compound	symmetry	system	functional	result
AlB2-type MoB$_2$	-	under 12 GPa	PBEsol	ρ$_{0λ}$ within the basal plane 5.401 10⁻¹⁶ Ω m²; product of resistivity and electron mean free path along the c direction 4.363 10⁻¹⁶ Ω m²
ordered GaP$_{0.5}$Sb$_{0.5}$	R$\bar{3}$m, rhombohedral	keeping the In$_2$PSb lattice	r2SCAN	ρ$_{0λ}$ within the basal plane 10.42 10⁻¹⁶ Ω m²; product of resistivity and electron mean free path along the c direction 12.39 10⁻¹⁶ Ω m²
HfWVC2	R3m	-	r2SCAN	ρ$_{0λ}$ within the basal plane 15.66 10⁻¹⁶ Ω m²; product of resistivity and electron mean free path along the c direction 15.67 10⁻¹⁶ Ω m²; ν$_{VRH}$ 0.240; polycrystalline longitudinal sound velocity 6.164 km/s; polycrystalline transverse sound velocity 3.605 km/s; Θ$_D$ (elastic) 519.8 K
Cu	-	ε$_{biax}$ = +1.5% in the (001) plane	r2SCAN	ρ$_{0λ}$ within the basal plane 6.593 10⁻¹⁶ Ω m²; product of resistivity and electron mean free path along the c direction 6.682 10⁻¹⁶ Ω m²; strain-induced change in total energy 1.512 meV atom⁻¹; mean in-plane stress (negative in compression) 1.573 GPa
V	Im-3m	-0.5% biaxial strain in the (001) plane	PBEsol	ρ$_{0λ}$ within the basal plane 3.350 10⁻¹⁶ Ω m²; product of resistivity and electron mean free path along the c direction 3.376 10⁻¹⁶ Ω m²; strain-induced change in total energy 0.430 meV atom⁻¹; mean in-plane stress (negative in compression) -1.273 GPa
Y$_2$B	R$\bar{3}$m, rhombohedral	-	LDA	ρ$_{0λ}$ within the basal plane 9.370 10⁻¹⁶ Ω m²; product of resistivity and electron mean free path along the c direction 16.29 10⁻¹⁶ Ω m²
epsilon-TiH$_2$	I4/mmm, tetragonal	-	LDA (VWN)	ρ$_{0λ}$ within the basal plane 15.62 10⁻¹⁶ Ω m²; product of resistivity and electron mean free path along the c direction 13.47 10⁻¹⁶ Ω m²
IrRhPt$_2$	P3m1, trigonal	keeping the IrRhAl$_2$ lattice	r2SCAN	ρ$_{0λ}$ within the basal plane 5.058 10⁻¹⁶ Ω m²; product of resistivity and electron mean free path along the c direction 6.781 10⁻¹⁶ Ω m²
fluorite-type CoSi$_2$	Fm$\bar{3}$m, cubic	uniaxial strain ∥ [001]: +1.5%, transverse dimensions constant	r2SCAN	ρ$_{0λ}$ within the basal plane 9.610 10⁻¹⁶ Ω m²; product of resistivity and electron mean free path along the c direction 9.292 10⁻¹⁶ Ω m²; strain-induced change in total energy 2.230 meV atom⁻¹; applied uniaxial stress (σ > 0 for tension) 3.762 GPa
HfTaCN	P3m1, trigonal	-	PBEsol	ρ$_{0λ}$ within the basal plane 28.95 10⁻¹⁶ Ω m²; product of resistivity and electron mean free path along the c direction 11.73 10⁻¹⁶ Ω m²
NbVC	P3m1	-	r2SCAN	ρ$_{0λ}$ within the basal plane 26.05 10⁻¹⁶ Ω m²; product of resistivity and electron mean free path along the c direction 21.95 10⁻¹⁶ Ω m²
TaGe	P6$_3$/mmc, hexagonal	-	r2SCAN	ρ$_{0λ}$ within the basal plane 14.43 10⁻¹⁶ Ω m²; product of resistivity and electron mean free path along the c direction 8.116 10⁻¹⁶ Ω m²
beta-Sn	I4$_1$/amd, tetragonal	ε$_{biax}$ = -1% in the (001) plane	r2SCAN	ρ$_{0λ}$ within the basal plane 8.335 10⁻¹⁶ Ω m²; product of resistivity and electron mean free path along the c direction 9.440 10⁻¹⁶ Ω m²; strain-induced change in total energy 2.171 meV atom⁻¹; mean in-plane stress (negative in compression) -1.263 GPa
TiAl	P$\bar{3}$m1, trigonal	-	r2SCAN	ρ$_{0λ}$ within the basal plane 8.311 10⁻¹⁶ Ω m²; product of resistivity and electron mean free path along the c direction 31.91 10⁻¹⁶ Ω m²
Li	Im$\bar{3}$m, cubic	ε$_{biax}$ = +0.8% in the (001) plane	LDA	ρ$_{0λ}$ within the basal plane 8.945 10⁻¹⁶ Ω m²; product of resistivity and electron mean free path along the c direction 8.966 10⁻¹⁶ Ω m²; strain-induced change in total energy -0.087 meV atom⁻¹; mean in-plane stress (negative in compression) -0.020 GPa
D022-TiGa$_3$	-	-	PBEsol	ρ$_{0λ}$ within the basal plane 13.82 10⁻¹⁶ Ω m²; product of resistivity and electron mean free path along the c direction 15.16 10⁻¹⁶ Ω m²